Computed values

orthorhombic BaP4Te2 [#62] by r2SCAN+rVV10 => hole mass parallel to the c-axis 0.46 m0, effective hole mass parallel to a 0.55 m0, hole mass along the b-axis 4.3 m0
orthorhombic barium bromoiodide [#62] by r2SCAN+rVV10 => hole mass parallel to the c-axis 0.81 m0, hole mass along the b-axis 1.7 m0, effective hole mass parallel to a 3.0 m0
monoclinic Cd2F8Pd [#12] by r²SCAN => hole effective mass mh* at 18° to the [101] axis 2.6 m0, hole effective mass mh* at 22° to the [10−1] axis 5.6 m0, hole mass along the b-axis 17 m0
monoclinic C10H10Li2O8S2 [#14] by r2SCAN+rVV10 => hole mass along the b-axis 2.1 m0, hole mass parallel to the c-axis 2.7 m0
Rb2PbHgCl6 [R-3] by r2SCAN+rVV10 => in-plane (ab) hole effective mass 0.64 m0, hole mass parallel to the c-axis 0.73 m0
tetragonal potassium carbide [#142] by r²SCAN => in-plane (ab) hole effective mass 9.2 m0, hole mass parallel to the c-axis 7.0 m0
monoclinic Ag2Se3Si [#14] by r²SCAN => hole effective mass mh* at 19° to the [101] axis 0.93 m0, mh* (21° from a) 1.3 m0, hole mass along the b-axis 2.0 m0
orthorhombic BFeO4Zn [#26] by r2SCAN+U => hole mass along the b-axis 5.8 m0, effective hole mass parallel to a 9.5 m0, hole mass parallel to the c-axis 11 m0
C14H12N2O4 [P-1] by r2SCAN+rVV10 => hole effective mass mh* at 3° to the [011] axis 4.3 m0, hole effective mass at 12 degrees from the direction perpendicular to the bc plane 6.2 m0, hole effective mass mh* at 6° to the [11−1] axis 16 m0
triclinic CoLu2O14S2Te2 [#2] by r2SCAN+U => mh* (10° from a) 4.3 m0, effective hole mass along a direction tilted 14° from the c axis 19 m0
orthorhombic B3FMg5O9 [#62] by r²SCAN => hole mass parallel to the c-axis 2.3 m0, effective hole mass parallel to a 12 m0, hole mass along the b-axis 16 m0
orthorhombic C16H16CaO5S [#36] by r2SCAN+rVV10 => hole mass parallel to the c-axis 3.7 m0, hole mass along the b-axis 4.9 m0
monoclinic NpRb3Se6Y2 [#12] by r2SCAN+rVV10 => effective hole mass parallel to a 2.8 m0, hole mass along the b-axis 29 m0
C11H17N5S2 [P-1] by r2SCAN+rVV10 => hole effective mass mh* at 17° to the [1−10] axis 2.9 m0, hole effective mass mh* at 10° to the [111] axis 15 m0, hole effective mass mh* at 10° to the [10−1] axis 45 m0
Na14Mg2S9 [P-3] by r²SCAN => in-plane (ab) hole effective mass 4.5 m0, hole mass parallel to the c-axis 15 m0
hexagonal AuK5P2 [#194] by r2SCAN+rVV10 => in-plane (ab) hole effective mass 2.6 m0, hole mass parallel to the c-axis 9.3 m0